{"formula": "InAl2P2Sb", "sg": "I-4m2", "case": "(100) surface, 4.1 Å film", "xc": "DFT-HSE06", "EA [eV]": 3.22}
{"formula": "RbCdGeAs2", "sg": "P-1", "case": "(110) surface, 12.5 Å film", "xc": "DFT-r2SCAN", "EA [eV]": 2.55}
{"formula": "CdZn3Se2Te2", "sg": "P3m1", "case": "(11-20) surface, 8.4 Å film", "xc": "rMS-RPBEl", "EA [eV]": 3.49}
{"formula": "Rb2N3I", "sg": "P4/mbm", "case": "(100) surface, 12.4 Å film", "xc": "DFT-PBEsol", "EA [eV]": 1.38}
{"formula": "MgZn2S3", "sg": "Cmc2_1, no. 36", "case": "(100) slab, 11.6 Å thick film", "xc": "DFT-PBEsol", "EA [eV]": 3.62}
{"formula": "ordered Sr0.2Ca0.8S", "sg": "C2/m, no. 12", "case": "(100) slab, 11.6 Å thick film", "xc": "WC", "EA [eV]": 2.53}
{"formula": "double perovskite MgLa2PtO6", "case": "(010) slab, 11.3 Å thick film", "xc": "DFT-r2SCAN", "EA [eV]": 4.52}
{"formula": "In2Ga2S5Se", "sg": "C2", "case": "(100) surface, 13.9 Å film", "xc": "DFT-PBEsol", "remark": "doubtful: the cells may differ in a second way, such as a distortion that only some of them made, so their differences needn't come from the stated change", "EA [eV]": 5.24}
{"formula": "ordered Cd0.5Hg0.5S", "sg": "Pna2_1, no. 33", "case": "(100) slab, 10.8 Å thick film", "xc": "DFT (LDA)", "EA [eV]": 5.11}
{"formula": "PdZnF6", "sg": "R-3, no. 148", "case": "(11-20) slab, 12.5 Å thick film", "xc": "DFT (LDA)", "EA [eV]": 8.07}
{"formula": "InI2", "case": "(001) film, about 11 Å thick, with Br for the outermost I", "xc": "DFT (LDA)", "EA [eV]": 4.26}
{"formula": "HfTeSe4", "case": "isolated sheet", "xc": "DFT-PBEsol", "EA [eV]": 4.53}
{"formula": "half-Heusler GdPdBi", "case": "(110) slab, 4.7 Å thick film", "xc": "DFT-PBEsol", "EA [eV]": 3.42}
{"formula": "InBiSe2", "sg": "R3m", "case": "(11-20) surface, 8.4 Å film", "xc": "optB86b-vdW", "EA [eV]": 3.61}
{"formula": "PtSe2Br2", "case": "neutral Se-on-Br antisite defect in a sheet, supercell of 20 atoms", "xc": "DFT-r2SCAN", "remark": "doubtful", "EA [eV]": 5.74}
{"formula": "BaSbO2Cl", "sg": "Cmcm, no. 63", "case": "(100) slab, 8.7 Å thick film", "xc": "sX-LDA", "EA [eV]": 4.16}